We ran PET-OMat-S (machine-learned potential) on FePdNi3 (P-1) and found that its bulk modulus K is 175 GPa.
When In2Al2Mo2Sc (Imm2) is calculated with HSE06 hybrid DFT, the bulk modulus K is 135 GPa.
When Ru8GeSi7 (P4/mmm) is calculated with HSE06 hybrid DFT, the bulk modulus K is 289 GPa.
When VY2AsO8 (I-4m2) is calculated with SevenNet-0+D3(BJ) (machine-learned potential), the bulk modulus K is 132 GPa.
We ran EAM (force field) on Cu2NiCo2 (I4mm) and found that its bulk modulus K is 153 GPa.
When PtSTe (Cm) is calculated with r2SCAN+D3(BJ), the bulk modulus K is 46 GPa.
We ran EAM (force field) on CuAg9 (P4/mmm) and found that its bulk modulus K is 109 GPa.
We ran PET-OMAD-S (machine-learned potential) on ScZn2 (P6/mmm) and found that its bulk modulus K is 81 GPa.